Simulation summary

HISS run on regular Zn-O bond near the boundary between an amorphous SiO2 layer and its amorphous InGaZnO4 underlayer (model 2), 0.1 Å into the amorphous SiO2 from interface 1, total charge 0, reaction: Zn-O + H2O → Zn-OH + H-O (remark: one path at one site in one model; not checked against measurements) finished: energy of the initial state relative to the neutral site alone and H2O in the gas = 0.62 eV, energy of the transition state relative to the neutral site alone and H2O in the gas = 0.70 eV, energy of the final state relative to the neutral site alone and H2O in the gas = -0.01 eV
r²SCAN+rVV10//rev-vdW-DF2 run on the reaction Rh(C2H4)2* → Rh(C2H4)* + C2H4* on Rh(211) (remark: this method puts whole depositions too far uphill; a pose with a barely broken bond is lower; the slab's lower magnetic state isn't used) finished: reaction energy (each species adsorbed separately) = -0.41 eV
ωB97M-V//ωB97X-D3(BJ) run on gas-phase dissociation NiMe⁺ → Ni⁺ + CH3 (remark: not checked against measurements; the double hybrid and the other functionals disagree) finished: dissociation energy at 0 K = 2.04 eV
PBE0-D3(BJ) run on gaseous InH2(SH) finished: In-H distance (centre to ligand) = 1.712 Å, In-S distance (centre to ligand) = 2.391 Å, intrinsic atomic orbital charge on the central In = 0.62 e, Bader charge on the central In = 1.15 e